First-principles data

According to DFT (LDA), CsHgSbSe3 (Cmc21) has an a-axis lattice constant of 4.219 Å, a unit-cell parameter b of 15.24 Å, a unit-cell edge length c of 11.10 Å, a ρ of 6.439 g/cm3, an average distance from each atom to its closest neighbor of 2.776 Å and a mean separation ⟨d⟩ between selenium and its 3 closest neighbors of 2.764 Å.

At the MACE-MPA-0 (machine-learned potential) level, Ti3InO6 (No. 146) shows a polycrystalline shear modulus in the Voigt-Reuss-Hill approximation of 54.56 GPa, an E_VRH of 147.3 GPa, a Γ-point frequency of the computational cell's topmost phonon branch of 603.2 1/cm, a ΔH_mix relative to Ti2O3 (R-3c) and In2O3 (R-3c) of 21.52 meV atom⁻¹, a Poisson's ratio from the Hill-averaged bulk and shear moduli of 0.349 and a polycrystalline P-wave velocity of 6.723 km s⁻¹.

At the DFT (PBE) level, MgCdZn4O6 (No. 8) shows a mean separation ⟨d⟩ between magnesium and its 4 closest neighbors of 2.011 Å and a mean separation ⟨d⟩ between cadmium and its 4 closest neighbors of 2.199 Å.

According to revPBE, the (11-20) surface of WP (P-6m2) (6.4 Å film) (remark: doubtful: it includes the strain energy of another functional's geometry) has a surface energy of 2.2 J/m^2.

At the LAK level, ordered Nb0.5Ta0.5TiO4 (No. 12) shows a net spin moment of 0.2 μ_B/atom.

At the AM05 level, a neutral F interstitial in SnGeO4 (Cmmm) (24-atom cell, from the pure elements) (remark: doubtful: it includes the strain energy of another functional's geometry) shows a ΔE_f of 1.4 eV.

According to PET-OMat-S (machine-learned potential), a neutral Si vacancy (site 5 of 7) in Si7Ge (Cm) (32-atom cell, Ge-rich) (remark: doubtful: the cell, or its vacuum, may be too small for this result) has a ΔE_f of 3.1 eV.

According to DFT (LDA), the (11-20) facet of ordered In0.5Ga0.5Sb0.5As0.5 (No. 160) (thickness t = 4.3 Å) has a calculated direct band gap of 1.432 eV.